DFT results

RPBE gives an adsorbed Al atom on fcc-Al(331) (unreconstructed surface, larger 135-site supercell) (remark: the same calculation in r2SCAN missed its lab check) an E_m (∥ [1̄10]) of 0.38 eV.
HSE06 gives interstitial O (Oᵢ) diffusion in 2H-AlN (path: the lowest for long-range travel, charge 0) (remark: not checked against measurements) a migration energy ΔE_m of 2.07 eV, a pressure derivative of the migration barrier, dE_m/dP of 0.2 Å3, a biaxial strain sensitivity of the activation energy for migration, (001) plane, tension positive of -138 meV/%, a smallest signed change in migration barrier per unit tensile strain over all orientations, uniaxial stress along [100] of -67 meV/% and a highest change in migration barrier per unit tensile strain over all orientations, uniaxial stress along [100] of -13 meV/%.
HSE06 on r2SCAN geometries gives Ru migration by the interstitial mechanism in ZrC in Fm-3m (remark: not checked against measurements; a hybrid on so coarse a k-mesh is unreliable in a metal) an activation energy for migration in three dimensions of 0.93 eV.
r2SCAN predicts that vacancy-mediated Li diffusion in NTa₂ in #162 (occupying the Ta lattice site, associated with a missing Ta atom) (remark: not checked against measurements; activation energies built on it missed their lab check) has an in-plane migration barrier, (001) plane of 3.63 eV, an upper bound on the 3D migration barrier of 4.04 eV and a highest transition-state energy among the impurity hops, referenced to the ground-state impurity–vacancy complex of 1.41 eV.
r2SCAN gives interstitial B (Bᵢ) diffusion in alpha-quartz GeO₂ (path: the lowest for long-range travel, charge +1) (remark: not checked against measurements) a migration energy ΔE_m of 2.75 eV, a pressure derivative of the migration barrier, dE_m/dP of -4.4 Å3, a biaxial strain sensitivity of the activation energy for migration, (001) plane, tension positive of 64 meV/%, a smallest signed change in migration barrier per unit tensile strain over all orientations, uniaxial stress along [100] of 6 meV/% and a highest change in migration barrier per unit tensile strain over all orientations, uniaxial stress along [100] of 42 meV/%.
optB86b-vdW on r2SCAN geometries predicts that W migration by the vacancy mechanism in WC in P-6m2 (self-diffusion) (remark: not checked against measurements; activation energies built on it missed their lab check) has an activation energy for migration in three dimensions of 3.96 eV.
r2SCAN predicts that the Al adatom on the CrB-type HfAl(001) surface with mixed Al/Hf termination (unreconstructed surface) (remark: this method missed its lab check on pure metals' adatoms; uses lower magnetic states in which it wasn't relaxed; this ideal face wouldn't be stable in equilibrium) has an E_m (∥ [100]) of 0.54 eV and a hopping barrier across [100] of 1.78 eV.
RPBE predicts that platinum–silicon divacancy in Pt₂Si in #139 (remark: the same calculation in r2SCAN missed its lab check on diffusion in compounds) has an activation energy for migration within the ab plane of 0.95 eV, an activation energy for diffusion in the basal plane (formation + migration), stoichiometric crystal at 300 °C of 3.01 eV and an in-plane (basal) migration barrier E_m (reference: lowest metastable intermediate on the path) of 0.78 eV.
RPBE gives complex of one Pd atom on an Al site and one Al vacancy in AlPd in #198 (remark: the same calculation in r2SCAN missed its lab check on diffusion in compounds) a migration energy ΔE_m of 1.04 eV and an activation energy for diffusion (formation + migration), stoichiometric crystal at 300 °C of 3.83 eV.
r2SCAN gives interstitial Au (Auᵢ) diffusion in diamond cubic Si (path: the lowest for long-range travel, charge +1) a migration energy ΔE_m of 0.18 eV.
r2SCAN predicts that vacancy-mediated Cu diffusion in NZr in #225 (occupying the N lattice site, associated with a missing N atom) (remark: not checked against measurements; activation energies built on it missed their lab check) has an activation energy for migration in three dimensions of 3.12 eV and a highest transition-state energy among the impurity hops, referenced to the ground-state impurity–vacancy complex of 3.01 eV.
PBEsol predicts that diffusion of the Ti vacancy in bulk C54 TiSi2 (remark: the same calculation in r2SCAN missed its lab check) has an activation barrier for migration of 3.84 eV.
r2SCAN predicts that interstitial Ru (Ruᵢ) diffusion in AlN₂Ti in #141 (atomically ordered alloy) (remark: not checked against measurements) has an E_m along [100] of 1.56 eV, an activation energy for migration in three dimensions of 1.75 eV and a transition-state solution energy of Ru, highest saddle, vs. elemental bulk Ru of 10.83 eV.
RPBE predicts that complex of one Cu atom on an Al site and one Al vacancy in Al₃Cu₂ in #164 (remark: the same calculation in r2SCAN missed its lab check on diffusion in compounds; its lowest form is Cu vacancy plus 2 × Cu on Al's site; a lower path may exist) has an activation energy for migration within the ab plane of 1.00 eV, an activation energy for diffusion in the basal plane (formation + migration), stoichiometric crystal at 300 °C of 1.16 eV, an in-plane (basal) migration barrier E_m (reference: lowest metastable intermediate on the path) of 0.60 eV, a transition-state energy for basal-plane migration, referenced to the unreconstructed defect of 0.70 eV, a migration barrier along c of 1.02 eV and an activation enthalpy for diffusion parallel to c, ΔH_f + ΔH_m, at stoichiometry and 300 °C of 1.19 eV.
PBEsol predicts that interstitial Ti (Tiᵢ) diffusion in monoclinic O₂Zr (path: the lowest for long-range travel along one line, charge +2) (remark: a change of spin could lower the barrier; not checked against measurements) has a migration energy ΔE_m of 2.58 eV, a pressure derivative of the migration barrier, dE_m/dP of 11.4 Å3, a biaxial strain sensitivity of the activation energy for migration, (001) plane, tension positive of -92 meV/% and a change in migration barrier per unit tensile strain, uniaxial stress along [100] of -87 meV/%.
RPBE gives the Al adatom on Al-terminated D022 Al3Ta(001) (ideal cut, lowest-energy termination) (remark: the same calculation in r2SCAN missed its lab check on pure metals' adatoms; this ideal face wouldn't be stable in equilibrium) a migration activation energy of 0.78 eV and a migration barrier counted from the lowest metastable state on its path of 0.67 eV.
PBEsol gives diffusion of the interstitial H along the Σ3 (111)[1-10] symmetric tilt grain boundary in CsCl-type RuAl (remark: not checked against measurements) an activation energy for migration along [11̄0] of 0.31 eV, an activation energy for migration along [112̄] of 0.31 eV, a migration barrier along the easiest direction, referenced to bulk of 0.13 eV and a migration barrier in the easiest direction minus the bulk's, plus the segregation energy of 0.02 eV.
r2SCAN gives diffusion of the interstitial H in bulk L12 Al3Sc (remark: not checked against measurements) an activation barrier for migration of 0.16 eV.
PBEsol on r2SCAN geometries predicts that interstitial Cu (Cuᵢ) diffusion in Ta in #136 (remark: not checked against measurements; activation energies built on it missed their lab check) has an E_m along [001] of 0.88 eV and an activation energy for migration in three dimensions of 1.01 eV.
HSE06 predicts that interstitial K (Kᵢ) diffusion in 4H-CSi (path: the lowest for long-range travel within one plane, charge +1) (remark: depends on the cell's size; not checked against measurements) has a migration energy ΔE_m of 1.90 eV, a pressure derivative of the migration barrier, dE_m/dP of 0.4 Å3, a biaxial strain sensitivity of the activation energy for migration, (001) plane, tension positive of 115 meV/%, a smallest signed change in migration barrier per unit tensile strain over all orientations, uniaxial stress along [100] of 40 meV/% and a highest change in migration barrier per unit tensile strain over all orientations, uniaxial stress along [100] of 48 meV/%.
PBEsol predicts that interstitial O (Oᵢ) diffusion in fcc Cu (path: the lowest for long-range travel) has a migration energy ΔE_m of 0.59 eV.
r2SCAN gives diffusion of the Ti vacancy along the metastable form of the coincidence interface of C54 TiSi2(001) with N-terminated wurtzite AlN(000-1) (matched at 4:9 surface cells, rotated by 0.1°, AlN strained by 2.5% and 1.9%, with a the shortest axis and c the longest) (remark: this method missed its lab check; an idealized interface; the clean interface may be only metastable) an activation energy for migration along [110] of 2.53 eV, an in-plane hopping barrier perpendicular to [110] of 2.53 eV, a migration barrier along the easiest direction, referenced to bulk of -1.31 eV and a migration barrier in the easiest direction minus the bulk's, plus the segregation energy of -3.85 eV.
RPBE on r2SCAN geometries gives Ir migration by the vacancy mechanism in Rh in Fm-3m (on Rh's site, paired with a vacancy of Rh) (remark: not checked against measurements) an activation energy for migration in three dimensions of 2.11 eV, a highest transition-state energy among the impurity hops, referenced to the ground-state impurity–vacancy complex of 2.11 eV and a binding energy of the solute–vacancy pair (positive values mean binding) of 0.03 eV.
PBEsol gives the Rh adatom on the MnP-type RhSi(101) surface with mixed Rh/Si termination (lowest-energy surface reconstruction found within the (1×1) cell) (remark: the same calculation in r2SCAN missed its lab check on pure metals' adatoms) an E_m (∥ [010]) of 1.18 eV, a total activation energy of diffusion (E_form + E_mig) in the [010] direction, stoichiometric crystal at 300 °C of 2.41 eV, a hopping barrier across [010] of 1.49 eV and a Q_⊥ (E_f + E_m) for diffusion perpendicular to [010], stoichiometric crystal at 300 °C of 2.72 eV.
r2SCAN predicts that interstitial Ti (Tiᵢ) diffusion in polar orthorhombic HfO₂ in #29 (path: the lowest for long-range travel along one line, charge +2) (remark: depends on the cell's size; a change of spin could lower the barrier; not checked against measurements) has a migration energy ΔE_m of 2.82 eV and a pressure derivative of the migration barrier, dE_m/dP of -1.8 Å3.
r2SCAN gives V on Al's site paired with one Al vacancy in Al3V in I4/mmm (D022 structure) (remark: this method missed its lab check on diffusion in compounds; uses lower magnetic states in which it wasn't relaxed) an activation energy for migration within the ab plane of 1.14 eV, an activation energy for diffusion in the basal plane (formation + migration), stoichiometric crystal at 300 °C of 4.21 eV, an in-plane (basal) migration barrier E_m (reference: lowest metastable intermediate on the path) of 0.69 eV, a migration barrier along c of 1.37 eV and an activation enthalpy for diffusion parallel to c, ΔH_f + ΔH_m, at stoichiometry and 300 °C of 4.45 eV.
HSE06 predicts that migration of the Si_Sn–V_Sn pair in rutile O₂Sn (path: the lowest for long-range travel along one line, charge -4) (remark: not checked against measurements) has a migration energy ΔE_m of 2.32 eV.
HSE06 predicts that migration of the In_La–V_La pair in A-type La₂O₃ (path: the lowest for long-range travel within one plane, charge -3) (remark: not checked against measurements) has a migration energy ΔE_m of 1.52 eV.
PBEsol gives diffusion of the Co self-interstitial along the Σ11 (113)[1-10] symmetric tilt grain boundary in fluorite CoSi2 (remark: not checked against measurements) an activation energy for migration along [11̄0] of 2.18 eV.
HSE06 on r2SCAN geometries predicts that vacancy-mediated Al diffusion in NNb₂ in #162 (occupying the Nb lattice site, associated with a missing Nb atom) (remark: not checked against measurements; a hybrid on so coarse a k-mesh is unreliable in a metal; activation energies built on it missed their lab check) has an in-plane migration barrier, (001) plane of 3.17 eV.
RPBE predicts that Zr-Al divacancy in Zr4Al3 in P6/mmm (remark: the same calculation in r2SCAN missed its lab check on diffusion in compounds) has an activation energy for migration within the ab plane of 1.47 eV, an activation energy for diffusion in the basal plane (formation + migration), stoichiometric crystal at 300 °C of 5.27 eV and an in-plane (basal) migration barrier E_m (reference: lowest metastable intermediate on the path) of 1.35 eV.
RPBE predicts that nickel–silicon divacancy in Ni₂Si in #62 (remark: the same calculation in r2SCAN missed its lab check on diffusion in compounds; a lower path may exist) has a migration barrier along c of 0.91 eV, an activation enthalpy for diffusion parallel to c, ΔH_f + ΔH_m, at stoichiometry and 300 °C of 2.50 eV and a diffusion barrier along [001] with the lowest metastable state along the pathway as the energy zero of 0.85 eV.